- thermal ALD of Rh on Rh(111) using Rh(C$_{2}$H$_{4}$)$_{2}$(acac) and O$_{3}$, doses: 10 Pa for 2 s then 100 Pa for 10 s, with 5 s purges, acac: acetylacetonate: a mean-field microkinetic model on r2SCAN+rVV10//rev-vdW-DF2 (worse than guessing on published processes) (remark: this model missed its lab check; depends on steps whose barriers are unknown; the model has no sink for the precursor's carbon, so any that stays limits growth; the slab's lower magnetic state isn't used; self-limited growth) net growth per cycle of rhodium at a deposition temperature of 200 °C 2.9 atoms/nm², net growth per cycle of rhodium at a deposition temperature of 300 °C 2.5 atoms/nm², net growth per cycle of rhodium at a deposition temperature of 400 °C 3.6 atoms/nm²